ωB97X-D3(BJ) run on the reactant complex of the gas-phase ligand exchange Ga(CH3)3 + Zn(C2H5)2 → Ga(C2H5)(CH3)2 + Zn(C2H5)(CH3), singlet finished: interatomic distance R(Ga-C) for the bond cleaved during the reaction = 2.00 Å, Mayer bond order of the Ga–C bond broken in the reaction = 0.96, interatomic distance R(Zn-C) for the bond cleaved during the reaction = 2.00 Å, Mayer bond order of the Zn–C bond broken in the reaction = 0.86, Ga–C distance (bond formed in the reaction) = 2.58 Å, Mayer bond order for the gallium–carbon bond established in the course of the reaction = 0.14
ωB97M-V//ωB97X-D3(BJ) run on gas-phase dissociative ionization e⁻ + HfCl4(PMe3) → HfCl4 + PMe3⁺ + 2 e⁻ (remark: not checked against measurements) finished: thermochemical threshold at 0 K = 8.84 eV
r2SCAN with a full core hole run on a-InGaZnO4 model prepared by cooling at 3 K/ps, O atom (neighbours Ga at 1.93 Å (which has 4 O), Ga at 1.98 Å (5 O), Zn at 2.06 Å (4 O), In at 2.33 Å (6 O); 2.44 Å from the defect) at an O vacancy (charge 0; the missing O was bonded to 1 In, 1 Ga and 2 Zn; nearest metals Zn at 1.4 Å, Zn at 1.7 Å, In at 2.3 Å, Ga at 2.7 Å and Ga at 3.1 Å) (remark: such values missed their lab check; a learned potential made the glass; includes a lasting rearrangement of the glass) finished: O K-edge NEXAFS onset shift referenced to the same atom without the defect = -0.10 eV, shift of the intensity-weighted mean energy of the O K-edge absorption vs. the same atom with the defect absent = -0.27 eV
HSE06 on r2SCAN geometries run on amorphous In-Zn-O with In:Zn = 1:2, In atom (neighbours O at 2.05, 2.12, 2.14, 2.27 and 2.49 Å; nearest metal In at 3.16 Å; 4.11 Å from the defect) at interstitial H (charge 0; as H on metal; nearest metals Zn at 1.7 Å, Zn at 1.8 Å, In at 2.3 Å, In at 2.7 Å and Zn at 3.5 Å) (remark: a learned potential made the glass; this form is never the stable one in HSE06) finished: site-projected s spin magnetisation (PAW sphere) = 0.001 electrons, atomic p spin population (PAW sphere) = 0.002 electrons, d contribution to the atomic spin moment inside the PAW sphere = 0.001 electrons
HSE run on Al7BN8 (space group Cm), ruthenium substitutional on boron, an ordered alloy finished: max. stable charge state q = 2 e, minimum stable charge q_min = -2 e
HSE06//r2SCAN+rVV10 run on a rearranged form of bare β-Ga2O3(010), after replacing 2.9 O per nm² by S, 1.37 nm² cell finished: change in vacuum level on surface modification, aligned to the potential in the slab interior = 0.20 eV
LDA run on polar orthorhombic Hf0.5Zr0.5O2 (S.G. 29, Pca21), 4.69% O site vacancies, uncompensated, stress-free, one quasi-random Hf16Zr16O61 cell (remark: not checked against measurements) finished: cell length a = 5.195 Å, lattice constant b = 4.998 Å, c lattice parameter = 4.979 Å
RPBE//rev-vdW-DF2 run on RuO(OH)* + H* → RuO* + H2O* step on the (10-15) surface of Ru (remark: this method puts whole depositions too far uphill) finished: reaction energy for separately adsorbed reactants and products = 0.23 eV
PBEsol ΔSCF on r2SCAN+rVV10 geometries run on bare CoSi2(111) slab whose topmost trilayer is Si–Co–Si, C atom (bonded to 3 H and Pt; 6.3 Å above the adsorbate-free surface's top heavy atom) of intact adsorbed Pt(MeCp)Me3, coverage 0.91 per nm² (remark: its lab check passed, but had no case like this; a charge-transfer final state, so the main line may lie higher) finished: C 1s XPS peak position on a Fermi-referenced binding-energy scale calibrated with one measured line = 284.25 eV
transition-state theory on ωB97M-V//r2SCAN+rVV10 run on amorphous Si3N4 with 4.3 NH2 and 4.3 NH per nm², carrying the product of Ru(chd)(CO)3 → Ru(chd)(CO)2* + CO, reaction Ru(chd)(CO)2* + H2 → Ru(chd)(CO)2(H2) (which leaves the surface), 1.16 nm² cell, gas at 10 Pa (remark: not checked against measurements; its edge-sharing tetrahedra may be unusually reactive; one patch of a glass that a learned potential made; the slab has a lower form) finished: log10(r_net / s⁻¹) per site at 150 °C, competing reactions neglected = -3.9, log10(r_net / s⁻¹) per site at 250 °C, competing reactions neglected = -2.3, log10(r_net / s⁻¹) per site at 350 °C, competing reactions neglected = -1.3, log10(r_net / s⁻¹) per site at 450 °C, competing reactions neglected = -0.5
B2GP-PLYP-D3(BJ)//ωB97X-D3(BJ) run on reaction Nb(OH)2(g) + e⁻ → Nb(OH)(g) + OH⁺(g) + 2e⁻ (remark: not checked against measurements) finished: thermochemical threshold at 0 K = 18.60 eV
HSE06-D3(BJ)//r2SCAN+rVV10 run on Si0.5Ge0.5(100)-(2×1), with one H on each dimer atom, etch step (*Ge)2(*SiH)GeH + H2O(g) → (*Ge)2GeH(OH) + *SiH2 (H2O breaking the Ge-Si dimer bond), 1.22 nm² cell (remark: not checked against measurements; one random arrangement of the alloy) finished: adsorption energy of the unreacted molecule (negative = exothermic) = -0.23 eV, reaction energy ΔE_r from the isolated reactants to the product = 0.00 eV
B2GP-PLYP-D3(BJ)//ωB97X-D3(BJ) run on gas-phase dissociative electron attachment e⁻ + Se(OH)(OiPr) → Se(OH)⁻ + OiPr (remark: not checked against measurements) finished: thermochemical threshold at 0 K = 0.82 eV
CCSD(T)-corrected RPA+rSE//r2SCAN+rVV10 run on SiMe3(OMe) adsorbed on α-quartz SiO2(0001) with 9.7 geminal silanols per nm², coverage 0.70 per nm², intact (remark: not checked against measurements) finished: E_ads (negative for stable adsorption) = -0.56 eV
PBEsol ΔSCF on r2SCAN+rVV10 geometries run on p(2×1)-O/Mo(110) (0.5 ML, threefold hollow), C atom (in CH3; bonded to 3 H, and to 3 Mo of the surface) of reacted HfCp2Me2 (split into C11H13Hf (on O) and CH3 (on Mo)), coverage 0.89 per nm² (remark: its lab check passed, but had no case like this; other products may be lower) finished: C 1s XPS peak position on a Fermi-referenced binding-energy scale calibrated with one measured line = 284.02 eV
HSE run on cuprite (Cu2O), calcium substitutional on copper finished: d_NN(Ca–O) at q = +1 = 2.19 Å, displacement of Ca from the lattice site in charge state +1 = 1.02 Å, d_NN(Ca–O) at q = 0 = 2.18 Å, displacement of Ca from the lattice site in charge state 0 = 1.01 Å
r2SCAN+rVV10//rev-vdW-DF2 run on SiFI adsorbed on Si-terminated PtSi(011) (axes b < a < c) (remark: the same calculation in rev-vdW-DF2 missed its lab check) finished: formation energy relative to HF(g), SiH4(g), HI(g) and H2(g) = -2.72 eV
r²SCAN run on amorphous mixed oxide of indium, gallium and zinc in the atomic proportions 2:1:3, 11 O atoms (those within 4 Å of the defect) at interstitial H (charge -1; as H on metal; nearest metals In at 1.7 Å, Ga at 2.6 Å, Zn at 2.7 Å, Ga at 2.8 Å and Zn at 3.1 Å) (remark: not checked against measurements; a learned potential made the glass; usually not the lowest form at this charge; includes a lasting rearrangement of the glass; without the cell's charged background, about 0.2 eV higher per unit of positive charge) finished: average O 1s XPS binding-energy shift (initial-state approximation, referenced to the same atoms without the defect) = 0.01 eV
scalar-relativistic MP2 run on Rb–Mo pair (neutral atoms, isolated), lowest electronic state found, head-on collision, by centre-of-mass energy (remark: not checked against measurements) finished: closest-approach distance at 10 eV = 1.743 Å, closest-approach distance at 30 eV = 1.461 Å, closest-approach distance at 100 eV = 1.162 Å, closest-approach distance at 300 eV = 0.907 Å, closest-approach distance at 1000 eV = 0.646 Å, closest-approach distance at 3000 eV = 0.463 Å
CCSD(T)//ωB97X-D3(BJ) run on dissociative electron attachment to gas-phase MoO2(NH2)2 producing MoO2(NH2)⁻ and NH2 (remark: not checked against measurements; some of this molecule's thresholds have a large triples correction) finished: thermochemical threshold at 0 K = 2.08 eV
r2SCAN+rVV10//rev-vdW-DF2 run on CH3NC(CH3)(O)NCH3(ads) → CH3NC(CH3)(O)NCH2(ads) + H(ads) on the Co(0001) surface (remark: the same calculation in rev-vdW-DF2 missed its lab check) finished: activation barrier relative to the adsorbed reactant = 0.04 eV
r²SCAN run on bixbyite In2O3 (space group Ia-3), defect pair of a magnesium substitutional on indium and a silicon substitutional on indium, charge 0, on the In site with 6 O at 2.13 to 2.23 Å, atom: Mg with 5 O at 2.05 to 2.17 Å, part of the defect finished: net Bader charge on Mg in the ground state = 1.70 e
RPBE on r2SCAN+rVV10 geometries run on shorted FeCAP made of (001)-oriented Pca21 Hf0.5Zr0.5O2 and (111)-oriented, titanium-terminated TiN electrodes, 8 cation planes thick, ordered alloy, rock-salt TiN strained to fit the film, abrupt single-domain model, polarization counted from cubic fluorite, with 1/2 F added for each outermost cation at its top interface, polarized away from the top interface (remark: not checked against measurements; the reference film became distorted at an interface) finished: change in electron barrier height at the top interface relative to the stoichiometric interface = -0.25 eV
LDA on r2SCAN+rVV10 geometries run on a shorted capacitor of wurtzite Al0.67Sc0.33N (0001) between Al(111) electrodes, 8 cation planes thick, ordered alloy with zigzag chains of the rarer cation, fcc Al strained to fit the film, abrupt single-domain model, with 1/3 N removed for each outermost cation at its top interface, at the top electrode (remark: the same calculation in r2SCAN+rVV10 missed its lab check; an electrode reconstructed; a band edge may be pinned at the Fermi level; includes any change in the interface's bonding) finished: ΔΦ_B for electrons (P away from electrode − P toward electrode) = 0.24 eV